Calculated properties

Hg6SSe5 (space group R3) (on the lattice of Cd6SSe5) was studied in r²SCAN+D3(BJ), where its calculated band gap equals 0.00 eV. Within PET-MAD-S 1.6+D3(BJ) (machine-learned potential), ZnSnO₃ (zinc metastannate) (space group No. 160) (biaxially strained by +1.2% in the (0001) plane) is found to have a strain energy Es of 2.312 meV/atom and a mean biaxial stress (tension positive) of 2.780 GPa. Within DFT (LDA), AgGaTe₂ (silver gallium telluride) (space group No. 140) is found to have an electronic DOS in a window of about ±0.4 eV centered on the Fermi energy of 0.274 states/eV per atom. CHf₂MoN₂ (space group No. 44) was studied in DFT-PBE, where its formation enthalpy equals -1.10 eV per atom. H₄O₃Sr (space group No. 26) (biaxially strained by -1.6% in the (100) plane) was studied in PET-OMat-S+D3(BJ) (machine-learned potential), where its volume equals 9.2 Å^3/atom. double perovskite AgCl₆K₂Sb (P = 2 GPa) was studied in DFT-PBEsol, where its volume equals 27.1 Å^3/atom. Within revPBE+D3, Mg2SnGeO6 (space group R3) (-1% uniaxial strain along [11-20]) is found to have an electron band mass of 0.31 m_e. η-CNb₄Ni₂ was studied in DFT-PBE, where its volume equals 14.4 Å^3/atom. Within PET-OMAD-S (machine-learned potential), ordered W₀.₇₅Mo₀.₂₅S₂ (space group No. 187) (remark: doubtful: it includes the strain energy of another functional's geometry) is found to have a formation enthalpy of -0.92 eV per atom. CuO₆Ti₂Y (space group No. 31) was studied in SevenNet-0 (machine-learned potential), where its volume equals 11.6 Å^3/atom. Within DFT-PBEsol, a sheet of InSbTe3 (+1% biaxial strain in its plane) (remark: doubtful) is found to have a valence band maximum below the vacuum level of 4.94 eV. CO₈Si₃ (space group No. 12) was studied in MACE-MPA-0 (machine-learned potential), where its volume equals 8.1 Å^3/atom. Experiment gives Hf0.5Ti0.5O2 (orthorhombic, Pbcn) an optical gap of 3.42 eV (nanostructure, nanocrystalline sputtered film, allowed indirect transition, optical transmission). Within DFT (LDA), ordered Hf₀.₅Ti₀.₅O₂ (space group No. 119) (biaxially strained by +2.4% in the (001) plane) is found to have a calculated band gap of 2.03 eV. Within LAK, AlAs₃In₆P₄ (space group No. 160) is found to have a calculated band gap of 1.17 eV. Ge₄TaV (space group No. 26) was studied in DFT-PBEsol, where its volume equals 15.8 Å^3/atom. Within DFT-PBE, CeFeIrP2 (space group I-4m2) (on the lattice of CeFeCoP2) is found to have a calculated band gap of 0.00 eV.